Calculated properties

| formula | space group | method | mixing enthalpy with respect to P-6m2 CoAg and P-6m2 CoCu [meV atom⁻¹] |
|---|---|---|---|
| orthorhombic AgCuCo2 | #25 | PET-OMat-S (machine-learned potential) | 33.47 |